Computed values

At the DFT (PBEsol) level, a P_As center in InAsS (P21/m) (site fraction 1/8) shows a substitution energy of 0.16 eV.
At the DFT (PBEsol) level, Ta3Li3O8N (P-1) (dopants close together) shows an interaction energy of the pair (negative for attraction) of -2.515 eV.
According to hybrid DFT (HSE06), the (101) surface of Ga6Sn (P4/nbm) (4.7 Å film) (remark: doubtful: it includes the strain energy of another functional's geometry) has a surface energy of 0.45 J/m2.
According to r2SCAN+rVV10, W substituting for Cu in MgCu2SiS4 (Pmn21) (1 in 8) (remark: doubtful: it includes the strain energy of another functional's geometry) has a substitution energy of 4.95 eV.
At the DFT (PBEsol) level, RhMoZr2 (Fm-3m) shows a bulk modulus of 175 GPa.
At the DFT (PBEsol) level, a neutral V_Mo center (site 1 of 2) in AlMo2WN4 (P3m1) (calculated in a cell of 32 atoms) shows a density of states within about 0.4 eV of the Fermi level of 0.447 states/eV per atom.
According to DFT (LDA), the (100) surface plane of Co2YGe2 (P4/nmm) (slab thickness = 8.0 Å) (remark: doubtful: it includes the strain energy of another functional's geometry) has a surface energy of 1.74 J/m2.
According to DFT (r2SCAN), the (11-20) surface plane of Hf2CSb (R-3m) (slab thickness = 5.1 Å) has a work function of 4.19 eV.
According to DD-RSH-CAM, Ba2GeO2Te2 (P21/m) has a calculated widest gap near the Fermi level of 2.152 eV and a calculated gap between filled and empty levels of 2.152 eV.
According to r2SCAN+D3(BJ)-ATM, a Ti_Sc center (9-fold site) in Sc5Si2Sb (Fmmm) (site fraction 1/20) has a density of states within about 0.4 eV of the Fermi level of 0.825 states/eV per atom, a spin polarisation near the Fermi level of 29.64 %, a net spin moment of the cell of 10.18 μB and a largest spin moment on one atom of 1.021 μB.
According to TM, the (010) surface plane of AlGa2B2As5 (Cm) (slab thickness = 7.4 Å) (remark: doubtful: it includes the strain energy of another functional's geometry) has a surface energy of 0.78 J/m2.
At the MACE-MPA-0 (machine-learned potential) level, Pt4Nb3HfGe4 (Pm) shows a shear modulus (Hill average) of 72.19 GPa, a Young's modulus (Hill average) of 194.4 GPa, a highest zone-centre vibration of the computed cell of 232.7 cm⁻¹, an energy of mixing from HfPtGe and NbPtGe in the Pnma structure of -1.952 meV/atom, a Poisson's ratio (Hill average) of 0.347 and a longitudinal speed of sound in a polycrystal of 4.860 km/s.